Computed values

formula; space group; system; method; remark; result
gaseous SbMe2(iBu); -; -; PBE0-D3(BJ); -; "magnitude of the dipole moment 0.68 D; HOMO eigenvalue -6.32 eV; calculated HOMO-LUMO separation 6.14 eV; zero-point correction 509.3 kJ/mol; absolute entropy at 298 K (standard state) 446 J/(mol K); harmonic wavenumber of the strongest infrared band 3116 cm^-1"
fluorinated (-111) surface of monoclinic HfO2 with 18.3 F atoms per nm²; -; "surface Hf atom (bonded to 5 F and 3 O; 1.8 Å below the surface's top heavy atom; one of 3 alike)"; HSE06 ΔSCF on r²SCAN+rVV10 geometries; "its lab check passed, but had no case like this; the surface is metastable, as it has a lower form; less sure for a transition metal in a compound"; Hf 4f7/2 core-level shift with respect to the substrate line 0.81 eV
aqueous cleavage of the Si-O bond of Si(OH)3-OSiH3 (a cluster model of SiO2) by water (helped by acetic acid); -; with 3 extra explicit water molecules and 1 M etchant, via an associative route other than the lowest route identified; ωB97M-V/SMD//B3LYP-D4; this method missed its lab check; Gibbs free energy of activation ΔG‡ at 25 °C for the greatest climb from the reactants or any previously reached minimum 80.5 kJ/mol
a-SiO2 with a surface OH coverage of 4.1 per nm²; -; "reaction O-H* + HfCl4 → O-HfCl3* + HCl at a full inhibitor layer of benzotriazole (bound by benzotriazole + OH* → C6H4N3* + H2O; 2.1 per nm²), A = 1.45 nm² per cell"; r²SCAN+rVV10; "not checked against measurements; one patch of a glass that a learned potential made; the slab has a lower form"; "transition-state energy relative to the separated reactants -0.28 eV; activation barrier from the adsorbed state 0.86 eV; transition-state energy difference between the inhibited and uninhibited surfaces (inhibited − uninhibited, each at its best site) 0.46 eV; reaction energy from the separated reactants to the adsorbed products -0.32 eV; E(separated products) − E(separated reactants) -0.11 eV"
self-trapped-hole peroxide state (q = +2) in a-In-Ga-Zn-O with In:Ga:Zn = 5:1:6; -; on atoms within a few Å of an O site at the top of the valence band, originally bonded to Zn at 1.89 Å, Zn at 1.93 Å, Zn at 1.95 Å, Zn at 2.04 Å, Fermi level at the conduction band minimum, against the perfect film; DD-PBE0; "a learned potential made the glass; not checked against measurements, and a related check on crystals missed; one site in one model"; E_form, charge state +2 3.53 eV
perovskite-type BaTiO3 in which silicon replaces 1 of the titanium atoms in 8 formula units; -; SG R3m, relaxed to stress = 0, a_pc ≤ b_pc ≤ c_pc, 1 domain, 0 K, const. strain; DFT (LDA); "the same calculation in r2SCAN+rVV10 missed its lab check; functionals give different space groups; seems to include a switch that may be irreversible; the cell is polar, so this may be a frozen ferroelectric's response"; "large-signal permittivity along c over ±1 MV/cm 232; field-induced polarization at 1 MV/cm along c (stiffer field polarity) 6.70 μC/cm²; capacitive energy density on charging to 1 MV/cm along +c or −c, whichever is dielectrically stiffer 2.96 J/cm³; field-induced polarisation along c at 1 MV/cm, softer sense 34.21 μC/cm²; stored energy density W at E = 1 MV/cm (E ∥ c, softer sense) 3.77 J/cm³"
clean Rh(111); -; "surface Rh atom (bonded to 9 Rh, and to Mo of the adsorbate; 0.1 Å above the adsorbate-free surface's top heavy atom) beside intact adsorbed MoF6, areal coverage of 1.01 per square nanometer"; PBEsol ΔSCF on r²SCAN+rVV10 geometries; its lab check passed, but had no case like this; "Rh 3d5/2 binding energy (referenced to the Fermi level, calibrated to one measured line) 307.32 eV; Rh 3d5/2 core-level shift with respect to the substrate line 0.10 eV"
one Zn atom filling a single Si vacancy 3.0 Å beneath the Co/Si-terminated (100) facet of CoSi; -; -; RPBE on rescaled rev-vdW-DF2 geometries; the same calculation in rev-vdW-DF2 missed its lab check on pure metals; segregation energy relative to the equivalent site 4.4 Å below the surface (negative if this site is favored) 0.02 eV
Si–Cl bond cleavage in Si(OH)3-Cl by OH⁻ in aqueous solution; -; direct mechanism with no adduct intermediate, 3 additional explicit waters, etchant concentration 1 mol/L; ωB97M-V/SMD//B3LYP-D4; this method missed its lab check; "ΔG of the reactant complex vs. separated reactants (25 °C) -29.0 kJ/mol; G_rel of the TS (Si–O formation + Si–Cl scission + 2 H transfers, 25 °C, zero at isolated reactants) 7.3 kJ/mol; ΔG(separated reactants → product complex) at 25 °C -119.2 kJ/mol"
free pair of neutral rubidium and indium atoms; -; unrestricted formalism, lowest electronic state obtained; scalar-relativistic MP2; unlike r2SCAN's; excess of α over β electrons at an interatomic distance of 0.5 Å 2
gas-phase electron-impact dissociative ionization e + Cl2O → ClO⁺ + Cl + 2e; -; -; PBE0-D3(BJ)//ωB97X-D3(BJ); not checked against measurements; thermodynamic energy threshold E_thr at 0 K 12.13 eV
the gas-phase dissociative ionization e⁻ + AsHPh → AsPh⁺ + H + 2 e⁻; -; -; CCSD(T)//ωB97X-D3(BJ); not checked against measurements; thermodynamic energy threshold E_thr at 0 K 10.67 eV
formation of the TiCl3⁺/NH2⁻ ion pair in electron collisions with free TiCl3(NH2) molecules; -; -; CCSD(T)//ωB97X-D3(BJ); "not checked against measurements; some of this molecule's thresholds have a large triples correction"; thermodynamic energy threshold E_thr at 0 K 11.68 eV
the reaction Si3H8* → SiH3SiH2SiH2* + H* on Si-terminated CoSi2(111) precovered with 16.1 Si per nm²; -; 1.12 nm² cell; RPBE//rev-vdW-DF2; not checked against measurements; energy change of the surface reaction, each species adsorbed on its own -0.80 eV
(-201) slab in vacuum with 10 cation layers cleaved from bulk θ-Al2O3 (space group C2/m); -; clean slab, indexed to a 11.8 × 2.9 × 5.6 Å bulk cell; LDA on r²SCAN+rVV10 geometries; not checked against measurements; "surface energy per unit area (mean of both faces) 1.5 J/m2; energy relative to the bulk α (corundum, R-3c) phase 314.4 meV per cation; energy of the crystal that it was cut from relative to the bulk α (corundum, R-3c) phase 127.8 meV per cation; abs. face-to-face vacuum-level offset 0.00 eV"
gas-phase dissociative ionization e⁻ + ZnMeF → ZnF + CH3⁺ + 2 e⁻; -; -; ωB97M-V//ωB97X-D3(BJ); not checked against measurements; thermodynamic energy threshold E_thr at 0 K 13.02 eV
InN; P63mc; C on In's site at the I2 stacking fault on (0001), charge +1; PBEsol on r²SCAN geometries; not checked against measurements; "dopant segregation energy at the site closest to the fault plane, taken from the side of the polar fault with the lower dopant energy, negative values meaning segregation is favored 0.275 eV; dopant segregation energy at the most favorable site near the fault, taken from the side of the polar fault with the lower dopant energy, negative values meaning segregation is favored -0.002 eV"
calcium disilicide; No. 166; Ca-rich by 0.2 at.%; r²SCAN + transition-state theory with r²SCAN vibrations; "this method missed its lab check on diffusion in compounds; a lower path may exist"; "E_a(D_f.u., ∥ c, 300 °C) for net transport of whole formula units, non-tracer 5.50 eV; log10[D_f.u. (cm² s⁻¹)] for net mass transport, not tracer diffusion, at 100 °C, ∥ c -72.6; log10[D_f.u. (cm² s⁻¹)] for net mass transport, not tracer diffusion, at 300 °C, ∥ c -46.7; log10[D_f.u. (cm² s⁻¹)] for net mass transport, not tracer diffusion, at 400 °C, ∥ c -39.5; D_0 for net transport of whole formula units (not tracer), ∥ c 50 cm²/s; diffusional activation volume, net transport of stoichiometric formula units rather than tracer, c direction 0.48 atomic volumes"
short-circuited Pt/BaTiO3/Pt heterostructure (tetragonal P4mm film, all layers (001)-oriented); -; 9 cation planes thick, ending in TiO2, fcc Pt strained to fit the film, abrupt single-domain model, polarity named as it started, planes counted from the interface that the polarization points away from; r²SCAN+rVV10; "not checked against measurements; the film lost most of its polarization as it relaxed"; "mean Bader charge per cation in cation plane 7 2.30 e; mean Bader charge per cation in cation plane 8 1.56 e; mean Bader charge per cation in cation plane 9 2.15 e"
diamond cubic Si; Fd-3m; Te on Si's site, charge +2, no free-carrier scattering; r²SCAN + T-matrix and Boltzmann transport; this method missed its lab check on dopants that give free carriers; "critical defect concentration for a 10% drop in κ_L at 300 K 2.9e+18 cm⁻³; critical defect concentration for a 50% drop in κ_L at 300 K 6.3e+19 cm⁻³"
NO adsorbed on W(110); -; -; rev-vdW-DF2; "this method missed its lab check; some starts fell apart, so it may be short-lived"; "surface binding energy of the adsorbate, E_b (negative if bound) -3.78 eV; formation energy (gas-phase references: NH3, H2O, H2) 0.43 eV"
aluminium; No. 225; Bi on Al's site at the top of the slip by 1/6[11-2] on (111); PBEsol on r²SCAN geometries; not checked against measurements; segregation energy at the site closest to the fault plane (negative = bound) -0.240 eV
the gas-phase reaction Al(CH3CH(CH2)CH3)2(CH3O) → Al(CH3CH(CH2)CH3)(CH3O) + CH3CH(CH2)CH3; -; -; optB88-vdW//PBE0-D3(BJ); not checked against measurements; Δ_rH(298 K) 304.2 kJ/mol
dissociation of adsorbed CH3CH2CH3 into adsorbed CH3CHCH3 and H on Si/Ti-terminated C54 TiSi2(131) (a < b < c setting); -; -; optB88-vdW//rev-vdW-DF2; not checked against measurements; energy change of the surface reaction, each species adsorbed on its own 0.30 eV
free pair of neutral copper and bromine atoms; -; zero of energy at infinitely separated atoms, lowest electronic state obtained; scalar-relativistic ωB97M-V; not checked against measurements; "potential energy of interaction with the atoms 0.6 Å apart 898.7 eV; potential energy of interaction with the atoms 0.7 Å apart 525.6 eV; potential energy of interaction with the atoms 0.8 Å apart 295.6 eV; potential energy of interaction with the atoms 0.9 Å apart 169.6 eV; potential energy of interaction with the atoms 1 Å apart 100.8 eV; potential energy of interaction with the atoms 1.1 Å apart 61.27 eV"
otherwise bare Si(001)-2×1 with one P atom in the nearest like top site that isn't bonded to the site; -; reaction H* + H* → H2(g) (recombinative desorption) at the two atoms of one dimer (Si-H and Si-H), A = 2.36 nm² per surface cell; transition-state theory on rev-vdW-DF2//r²SCAN+rVV10; r2SCAN+rVV10 missed its lab check on barriers; "log10(k/s⁻¹) at 400 °C -4.1; log10(k/s⁻¹) at 600 °C -0.1; log10(k/s⁻¹) at 800 °C 2.5; log10(k/s⁻¹) at 1000 °C 4.2"
pristine bixbyite Y2O3(111) surface; -; reaction Y* + Hacac(g) → Y(acac)* + H* (on O) at a top Y atom (originally bonded to 5 O), surface area of 1.94 nm² per cell; rev-vdW-DF2//r²SCAN+rVV10; "not checked against measurements; a state may be metastable"; reaction energy of the ligand's uptake -2.82 eV
gas-phase dissociative electron attachment e⁻ + n-C3F7OCH3 → C2F5⁻ + CH3OCF2; -; parent molecule: heptafluoropropyl methyl ether; ωB97M-V//ωB97X-D3(BJ); not checked against measurements; thermodynamic energy threshold E_thr at 0 K 2.04 eV
TiCp2 adsorbed on N/Ti-terminated TiN(100); -; -; rev-vdW-DF2; this method missed its lab check; formation energy relative to Ti(s), CH4(g) and H2(g) 9.66 eV
amorphous InGaZnO4 (a-InGaZnO4); -; "In atom (bonded to 6 O; 3.63 Å from the defect) at an O vacancy holding one H (charge -1; as H on metal; the missing O was bonded to 3 In and 1 Zn; nearest metals In at 2.1 Å, Zn at 2.3 Å, In at 2.5 Å, In at 2.8 Å and Ga at 3.0 Å)"; DFT-r2SCAN; "not checked against measurements; a learned potential made the glass; it may ionize in a larger cell; metals trap two of the electrons, and in HSE06 such forms are almost never as stable as charge +1; includes a lasting rearrangement of the glass; without the cell's charged background, about 0.2 eV higher per unit of positive charge; with the core hole its sign may differ"; "initial-state In 1s core-level binding energy shift relative to the In average in the defect-free film 0.13 eV; In 1s binding energy shift without final-state effects, relative to the same atom in the absence of the defect 0.10 eV"
amorphous Si2N2O with 1.7 NH2, 3.4 OH and 3.4 NH per nm²; -; "band of the bend of OH bonded to Si (mixed with the rock of NH2 bonded to Si; the 3rd highest in wavenumber of 3 such; one mode per cell), 1.2 nm² cell"; r²SCAN+rVV10; one small patch, and a learned potential made the glass; fraction of the band's vibrational character from the assigned motion 39 %
SiCl2OH(ads) → SiCl2(ads) + OH(ads) on Si-terminated t-WSi2(112); -; -; r²SCAN+rVV10//rev-vdW-DF2; "the same calculation in rev-vdW-DF2 missed its lab check; no saddle, as the path falls straight to the products"; barrier along the proposed path, relative to the adsorbed reactant 0.04 eV